Computed values

formula	system	functional	remark	result
c-BN	molybdenum interstitial (Mo(i)), uncharged	HSE06 (partly with r²SCAN force constants) + T-matrix	not checked against measurements; from a small supercell, whose images affect the defect strongly	lowest resonant phonon-scattering frequency (sharp or broad, from the scattering phase shifts) 5.1 THz
the gas-phase dissociative electron attachment e⁻ + As(iPr)3 → As(iPr)2 + iPr⁻	-	B2GP-PLYP-D3(BJ)//ωB97X-D3(BJ)	not checked against measurements	thermochemical threshold energy at 0 K 2.75 eV
α-cristobalite SiO2(101) surface with 2.4 trimethylsiloxy groups/nm² and 2.4 OH/nm²	etch step (*O)Si(CH3)3 + HF(g) + NH3(g) → *OH + NH3(g) + SiF(CH3)3(g) (HF breaking the last Si-O back bond, with NH3 as the proton's relay), cell area 1.63 nm²	transition-state theory on RPBE//r²SCAN+rVV10	r2SCAN+rVV10 missed its lab check on barriers	log10 of the rate constant of crossing the barrier in s⁻¹ (from the adsorbed state, 25 °C) -9.1; log10 of the rate constant of crossing the barrier in s⁻¹ (from the adsorbed state, 250 °C) 0.1; log10 of the rate constant of crossing the barrier in s⁻¹ (from the adsorbed state, 600 °C) 5.0
beta-Si3N4	silicon–boron defect pair (Si(N)–B(Si)), N site with 3 Si ligands, mean bond length 1.73 Å, net spin moment 0 μB when the charge is 0 and 1 μB when it is -1	DD-r²SCAN	the same atoms are lower as another defect; one charge is never the lowest (negative U)	transition level above valence band (0/-1) 4.74 eV; transition level below conduction band (0/-1) 2.21 eV